Crystal; Space group; Method; Result
Bi(SO4)F; Pnma; DFT (r2SCAN); volume per atom 14.4 Å3/atom
Li3PaSn2Te6; C2/m; r2SCAN+SOC; "spin-splitting energy ΔE (VB) 0.00 meV; VB spin-splitting coefficient α 0.00 eV Å; magnitude of the conduction-band spin splitting 0.00 meV; spin-splitting coefficient αCB 0.00 eV Å"
Ho2HgO4; C2/m; r2SCAN shifted to the HSE06 gap; "refractive index nb at 589 nm 2.05; principal refractive index at 589 nm (55° from a) 2.09; index of refraction at 589 nm for light polarized 22° from the c-axis 2.21"
Mo6Ni3IrN2; P21; DFT (r2SCAN); E_f -0.31 eV atom⁻¹
LiMgInMo3O12; P-1; DFT (r2SCAN); "elastic constant C44 37.5 GPa; elastic constant C55 21.4 GPa; elastic constant C66 25.7 GPa; elastic constant C14 4.2 GPa; elastic constant C15 3.3 GPa; elastic constant C16 3.0 GPa"
La2Ag4Zn3; Fmmm; DFT (r2SCAN); "lanthanum 5d occupation number per atom 2.8; mean energy of the filled lanthanum 5d states measured from the Fermi level -1.98 eV; lanthanum 4f occupation number per atom 0.1; mean energy of the filled lanthanum 4f states measured from the Fermi level -2.11 eV; silver 4d occupation number per atom 9.8; mean energy of the filled silver 4d states measured from the Fermi level -5.05 eV"
MgNb2O4; Pbcm; GW (G₀W₀@r2SCAN); theoretical band gap Eg 2.10 eV
ordered Ba0.5Ca0.5Ge; Pnma; DFT (r2SCAN); volume per atom 29.2 Å3/atom